Computed values

compound  case  theory  remark  result
NH₂/NH-terminated β-Si₃N₄(0001) (6.0 NH₂ nm⁻², 6.0 NH nm⁻²)  band of the antisymmetric C-H stretch of CH3 bonded to N (2 modes per cell) at the reacting site after the step N-H* + SiMe2(NMe2)2 → N-SiMe2(NMe2)* + HNMe2, 1.5 nm² cell  rev-vdW-DF2  the product may have lower forms  bond length averaged over the stretching bonds 1.100 angstrom
pristine MgO (100) facet  C atom (in C5H7O2; bonded to O and 2 C; one of 2 alike) of reacted acetylacetone (enol) (split into C5H7O2 (on Mg) and H (on O)), coverage 0.71 per nm²  HSE06 ΔSCF on r²SCAN+rVV10 geometries  not checked against measurements; other products may be lower; less sure, as electrons probably drifted into a level that the hole pulls down  C 1s core-level shift relative to C bonded to O and 2 C in gas-phase Hacac (heavy-atom neighbors at 1.31, 1.38 and 1.49 Å) -1.70 eV
amorphous In-Ga-Zn oxide (In:Ga:Zn = 4:2:3)  In atom (neighbours O at 2.09, 2.12, 2.21, 2.23 and 2.26 Å; H at 2.04 Å; nearest metal Ga at 3.01 Å; 2.04 Å from the defect) at interstitial H (charge 0; as H on metal; nearest metals Zn at 1.8 Å, In at 2.0 Å, Zn at 3.1 Å, In at 3.1 Å and Zn at 3.1 Å)  r²SCAN  a learned potential made the glass; the structure isn't a minimum in HSE06; this method's Ga and In couplings were 30 to 70% too small in two measured radicals; the isotropic part lacks core polarization; this form is never the stable one in HSE06  isotropic hyperfine parameter a for In-115 -55.0 MHz; principal hyperfine parameter Aii of ¹¹⁵In (smallest in magnitude) -4.0 MHz; principal ¹¹⁵In hyperfine coupling constant of intermediate magnitude -78.0 MHz; principal hyperfine parameter Aii of ¹¹⁵In (largest in magnitude) -82.0 MHz
gas-phase reaction Ti(hmds)(OMe)3 → Ti(OMe)3 + hmds  hmds: bis(trimethylsilyl)amido  CCSD(T)//PBE0-D3(BJ)  not checked against measurements  DH_298 (bond dissociation enthalpy) 392.1 kJ/mol
amorphous InGaZnO₄ with a low mass density of 5.53 g cm⁻³  24 Ga atoms, defect-free, quenched sample 5  LAK on r²SCAN geometries  such values missed their lab check; a learned potential made the glass  all-site mean magnitude of C_Q (eQV_zz/h) for ⁷¹Ga 17.3 MHz; average magnitude of C_Q(⁷¹Ga) for the 21 Ga atoms bonded to 4 O 17.5 MHz; average magnitude of C_Q(⁷¹Ga) for the 3 Ga atoms bonded to 5 O 16.1 MHz
thiophene adsorbed on bare α-MoO3(010)  coverage 0.77 per nm², intact  r²SCAN+rVV10  the gap nearly closes, so it's sensitive to the cell and method  net Bader charge of the adsorbate 0.10 e; ΔE_vac on adsorption -0.29 eV
the reaction Mo(Cp)* → Mo(cyclo[CCHCHCHCH])* + H* on Mo(110)  -  rev-vdW-DF2  this method puts whole depositions too far uphill  energy of reaction with all species adsorbed separately -0.29 eV
F-for-O substitution in amorphous In-Zn oxide with 2 In to every 1 Zn  at an O site originally bonded to Zn at 1.90 Å, In at 2.05 Å, In at 2.08 Å, Fermi level at the conduction band minimum, against ½F2 and ½O2  DD-PBE0  a learned potential made the glass; not checked against measurements; one site in one model  E_form, charge state +1 -1.16 eV
CCC* dissociation into C2* and C* on the Al-terminated γ-TiAl(110) surface  -  rev-vdW-DF2  not checked against measurements  energy of reaction with all species adsorbed separately 0.44 eV
one Sn atom on a free-standing pristine TaS₂ monolayer with the trigonal prismatic 1H structure  -  RPBE on rev-vdW-DF2 geometries  not checked against measurements  ΔE‡ for passage through the sheet, relative to the landing site 5.96 eV
H₂S(ads) on clean Au(111)  coverage 0.86 per nm², intact  r²SCAN+rVV10  the real surface's reconstruction is left out  energy cost of deforming the surface to its adsorbed geometry 0.02 eV; energy cost of distorting the adsorbate from its free geometry to its adsorbed geometry 0.00 eV; interaction energy of the deformed adsorbate and surface -0.54 eV; non-local dispersion part of the adsorption energy -0.21 eV; adsorption ΔZPE 0.05 eV; ω_max of the adsorbate (harmonic) 2664 cm⁻¹
Cl-covered Si₀.₅Ge₀.₅(100)(2×1) (two Cl per dimer, one on each atom)  one impact of a neutral 25 eV Ar atom, incident along the normal, on a line that passes 1.58 Å from Cl 1.9 Å above the top and 1.82 Å from Si 2.5 Å below the top, slab at 0 K, at the moment of the greatest force on the projectile  RPBE on r²SCAN geometries  not checked against measurements; one trajectory, not a mean  PE vs. resting slab + distant projectile 6.45 eV
gas-phase dissociative electron attachment e⁻ + ZnCl(OEt) → ZnCl⁻ + OEt  -  CCSD(T)//ωB97X-D3(BJ)  not checked against measurements; a structure keeps a stray imaginary mode  reaction threshold energy from thermochemistry at 0 K 1.59 eV
hydroxylated m-HfO₂(-111) slab with 2.3 singly coordinated and 2.3 bridge-bonded OH groups per nm² of surface  Hf atom (in C4H11HfN2; bonded to 2 N and C, and to 2 O of the surface) of the adsorbed product of the step O-Hf(NMe2)3* → O-Hf(NMe2)(NMeCH2)* + HNMe2 (earlier: Hf(NMe2)4 binds at O-H and loses NMe2 as HNMe2), coverage 0.76 per nm²  HSE06 ΔSCF on r²SCAN+rVV10 geometries  not checked against measurements; the product may have lower forms; less sure for a transition metal in a compound  BE(Hf 4f7/2) − BE(Hf 4f7/2, Hf bonded to 4 N in gaseous Hf(NMe2)4) 0.22 eV
aqueous reaction HF + H16OSi10 (SMILES O[SiH]1[SiH]2[SiH2][SiH]3[SiH2][SiH]([SiH2]2)[SiH2][SiH]1[SiH2]3) → H15FOSi10 (SMILES O[Si]1(F)[SiH]2[SiH2][SiH]3[SiH2][SiH]([SiH2]2)[SiH2][SiH]1[SiH2]3) + H2  undissociated molecules at 1 mol/L in pure water, no explicit solvent  PBE0-D3(BJ)/SMD//B3LYP-D4  checked against only a few measurements; the continuum hydrates HF too weakly  change in Gibbs energy on reaction at 25 °C -96.6 kJ/mol
a-InGaO (In:Ga = 3:1)  O atom (of a hydroxyl; neighbours In at 2.18 Å (which has 5 O), In at 2.25 Å (5 O), In at 2.29 Å (6 O); H at 1.007 Å; 1.01 Å from the defect) at interstitial H (charge +1; as a hydroxyl; nearest metals In at 2.5 Å, In at 2.7 Å, In at 2.7 Å, Ga at 2.8 Å and Ga at 2.9 Å), 1 eV broadening, energy scale calibrated to ZnO's measured peak  r²SCAN with a full core hole  such values missed their lab check; a learned potential made the glass; includes a lasting rearrangement of the glass  X-ray absorption onset E_onset at the O K edge (0.25 Mb criterion) 533.33 eV; centroid energy of the O K-edge absorption spectrum between 528 and 548 eV 539.37 eV; O K-edge NEXAFS peak position (1st of 3) 534.5 eV; position of the 2nd of 3 oxygen K-edge absorption peaks 537.8 eV; O K-edge photoabsorption peak location (no. 3 of 3) 540.1 eV